r²SCAN predicts that YSc$_3$(BO$_3$)$_4$ (#2) has a number of 4d electrons per yttrium atom in filled states of 1.1, an Y 4d-band center vs. VBM (occupied states) of -3.13 eV, a number of 3d electrons per scandium atom in filled states of 1.1, a Sc 3d-band center vs. VBM (occupied states) of -2.94 eV, a number of 2p electrons per boron atom in filled states of 1.0 and a B 2p-band center vs. VBM (occupied states) of -4.31 eV.

r²SCAN predicts that Zr$_2$Ru$_5$Si$_2$Sb (#127) has a Bader partial charge averaged over Zr sites of 1.75 e, a Bader partial charge averaged over Ru sites of -0.96 e, a Bader partial charge averaged over Si sites of 0.52 e and a Bader partial charge averaged over Sb sites of 0.23 e.

r2SCAN+U predicts that brownmillerite-type Sr$_2$Co$_2$O$_5$ (#46) has an Im ε$_{inter}$ at ħω = 3 eV of 3.8 and an Im ε$_{inter}$ at ħω = 5 eV of 1.6.

r²SCAN predicts that NaLa(NH$_2$)$_4$ (#9) has a number of 5d electrons per lanthanum atom in filled states of 1.2, a La 5d-band center vs. VBM (occupied states) of -2.36 eV, a number of 4f electrons per lanthanum atom in filled states of 0.2, a La 4f-band center vs. VBM (occupied states) of -1.36 eV, a number of 2p electrons per nitrogen atom in filled states of 4.3 and a N 2p-band center vs. VBM (occupied states) of -2.76 eV.

r2SCAN + SOC gives ZrP$_2$O$_7$ (#58) a SOC-induced valence-band spin splitting of 0.00 meV, a k-linear spin-splitting coefficient of the valence band of 0.00 eV Å, a SOC-induced conduction-band spin splitting of 0.00 meV and a linear spin-splitting coefficient of the conduction band of 0.00 eV Å.

r²SCAN gives CsCl-type NpAs (#221) a plasma energy of 4.05 eV, a Fermi velocity v$_F$ (rms) of 4.00 ×10⁵ m/s, a λ × ρ$_0$ of 12.9 ×10⁻¹⁶ Ω m² and a transport spin polarization of 95 %.

r²SCAN gives BaCo$_2$In$_9$ (#191) a Fermi-level DOS projected onto Ba 5d orbitals (per eV per Ba atom) of 0.20, a Fermi-level DOS projected onto Co 3d orbitals (per eV per Co atom) of 0.32, a Fermi-level DOS projected onto In 5s orbitals (per eV per In atom) of 0.021 and a Fermi-level DOS projected onto In 5p orbitals (per eV per In atom) of 0.11.

r2SCAN+rVV10 gives Na$_4$Sc$_3$VTe$_8$ (#166) a V local moment of 2.10 Bohr magnetons.

r²SCAN gives TiNi$_3$ (#194) a modulus of rigidity (G) of 94.2 GPa, a Young's modulus (Y) of 246 GPa, a Poisson's ratio σ of 0.31, a crystal density of 8.16 g/cm^3, a modulus of hydrostatic compression of 214 GPa and a universal anisotropy index A^U of 0.38.

r²SCAN gives ordered Hf$_{0.25}$Ti$_{0.75}$P (#156) a bulk modulus K of 145 GPa.

r2SCAN+rVV10 gives C$_{21}$H$_{12}$F$_3$NO$_3$ (#2) a N-site V$_{zz}$ of -7.14 ×10²¹ V/m², a N-site field-gradient asymmetry parameter of 0.24, a N quadrupolar coupling magnitude of 3.53 MHz and a highest pure quadrupole resonance frequency of nitrogen of 2.85 MHz.

r²SCAN predicts that Ra$_5$SrO$_6$ (#12) has a computed minimum direct band gap of 2.36 eV and a computed band gap including spin-orbit coupling of 2.24 eV.

r²SCAN gives U2Ni2Sn (P4/mbm) a DOS at the Fermi level (SOC included) of 0.96 per eV per atom.

r²SCAN gives Y$_2$ScPd (#123) an Im ε$_{inter}$ at ħω = 0.5 eV of 28, an Im ε$_{inter}$ at ħω = 0.75 eV of 36, an Im ε$_{inter}$ at ħω = 1 eV of 26, an Im ε$_{inter}$ at ħω = 1.25 eV of 26, an Im ε$_{inter}$ at ħω = 1.5 eV of 27 and an Im ε$_{inter}$ at ħω = 2 eV of 12.

r²SCAN predicts that Mg$_2$HfCo$_9$ (#166) has a (ρλ)_max (worst transport axis) of 13.1 ×10⁻¹⁶ Ω m² and a transport spin polarization of 49 %.

r²SCAN predicts that La3AgN3 (P4/mmm) has a number of 2p electrons per nitrogen atom in filled states of 4.0 and a normalized first moment of the occupied N 2p projected density of states about E$_F$ of -2.72 eV.

r²SCAN gives ordered Cs$_{0.5}$Li$_{0.5}$RuO$_4$ (#12) a magnetic moment per atom of 0.17 Bohr magnetons per atom.

r²SCAN gives RhVO$_4$ (#63) a number of 4d electrons per rhodium atom in filled states of 7.2, a Rh 4d-band center vs. VBM (occupied states) of -2.78 eV, a number of 3d electrons per vanadium atom in filled states of 3.0, a V 3d-band center vs. VBM (occupied states) of -4.66 eV, a number of 2p electrons per oxygen atom in filled states of 4.8 and an O 2p-band center vs. VBM (occupied states) of -4.44 eV.

r²SCAN gives Y$_3$MgAl$_8$ (#160) a Fermi-level DOS projected onto Y 4d orbitals (per eV per Y atom) of 1.11 and a Fermi-level DOS projected onto Al 3p orbitals (per eV per Al atom) of 0.35.

r2SCAN+rVV10 predicts that C$_{14}$H$_9$ClN$_2$O$_2$ (#4) has a bulk modulus K of 12 GPa.

r2SCAN+rVV10 gives C21H30AgF6Sb (R3) an atomic volume of 8.7 Å3/atom.

r2SCAN+rVV10 predicts that NpCl$_4$ (#141) has a NN Np–Cl separation of 2.64 Å.

r2SCAN+rVV10 predicts that RbNaLaBr$_5$ (#15) has an energy above hull (E$_{hull}$) of 105 meV/atom, an energy of cohesion of 3.72 eV atom⁻¹ and a crystal density of 3.51 g/cm^3.

r²SCAN gives Y$_4$CuZn$_2$Ga (#166) a real part of the dielectric constant at a wavelength of 633 nm of 3.5 and an imaginary part of the dielectric constant at a wavelength of 633 nm of 17.

r²SCAN gives Y$_3$PdZn$_3$Si$_2$ (#189) an optical reflectivity R at 450 nm of 49 %, an optical reflectivity R at 550 nm of 46 %, an optical reflectivity R at 633 nm of 49 % and an optical reflectivity R at 650 nm of 49 %.

r2SCAN+U gives MnScO$_3$ (#14) a conduction-band density-of-states effective mass of 3.9 m0, a N$_c$ at 300 K of 1.9e+20 cm^-3, an energy of the next same-spin conduction band above the lowest conduction band of 0.00 eV, an energy separation to the opposite-spin conduction band minimum of 1.66 eV, a m$_h$ of 5.3 m0 and a valence-band density-of-states effective mass of 7.2 m0.

r2SCAN+rVV10 predicts that rhombohedral trimethylindium (C$_3$H$_9$In) has a H 1s-band center vs. VBM (occupied states) of -5.62 eV.

r²SCAN gives LaScMgZn (P4mm) a La local moment of 0.17 Bohr magnetons and a Sc local moment of -0.03 Bohr magnetons.

r²SCAN gives NaPa(AsO4)2 (I-4m2) a number of 4p electrons per arsenic atom in filled states of 1.1, an As 4p-band center vs. VBM (occupied states) of -4.40 eV, a number of 2p electrons per oxygen atom in filled states of 4.8 and an O 2p-band center vs. VBM (occupied states) of -2.00 eV.

r²SCAN gives Cr$_3$RuN (#221) a second-order elastic constant C$_{11}$ of 335 GPa, a second-order elastic constant C$_{12}$ of 77.9 GPa and a second-order elastic constant C$_{44}$ of 99.8 GPa.

r²SCAN gives Ti$_2$Pd$_8$Zn (#12) an atomic volume of 14.9 Å3/atom.

r²SCAN gives Cs$_2$Cu$_3$ZnF$_{12}$ (#166) a Cs-site V$_{zz}$ of -0.89 ×10²¹ V/m², a Cs-site field-gradient asymmetry parameter of 0.01, a Cs quadrupolar coupling magnitude of 0.074 MHz, a highest pure quadrupole resonance frequency of cesium of 0.016 MHz, a Cu-site V$_{zz}$ of -9.37 ×10²¹ V/m² and a Cu-site field-gradient asymmetry parameter of 0.09.